At the r²SCAN+U level, monoclinic Mn₂V₃F₁₀ (space group C2/m) shows a volume of 12.8 Å³/atom.